Within r²SCAN+rVV10, the polar Pca2₁ phase of ZrO2 with 18.8 cat.% Sm and compensating vacancies on 4.69% of O sites (mechanically free, single Zr26Sm6O61 SQS, monodomain, long axis as 1, polarization as 3, sign of P taken from the fluorite reference) (remark: the polar phase is strongly distorted) is found to have a piezoelectric tensor component e33 at fixed internal coordinates of 0.39 C/m2, an internal-strain contribution to the piezoelectric constant e33 of -0.32 C/m2 and a clamped-ion elastic constant C33 of 412 GPa.

Mg and Hf co-doped wurtzite GaN (8.33% and 8.33% of cation sites, respectively) ((0001) film, εxx = εyy = +2%, single SQS cell (Ga40Mg4Hf4N48), single ferroelectric domain) was studied in r²SCAN+rVV10, where its piezoelectric tensor component e33 at fixed internal coordinates equals -0.74 C/m2, its internal-strain contribution to the piezoelectric constant e33 equals 2.32 C/m2 and its clamped-ion elastic constant C33 equals 395 GPa.